Simulation summary

Q: What does TASK give for an O vacancy near the interface of HfO2/SiO2 on Si(001) (model 2) (0.6 Å on the a-SiO₂ side of interface 3, the second one between SiO₂ and HfO₂, at a site bonded to 1 Hf + 1 Si) (remark: one site in one model; one charge is only metastable; the same calculation in HSE06 missed its lab check)?
A: The +1/0 trap level above the silicon valence band edge is -0.21 eV.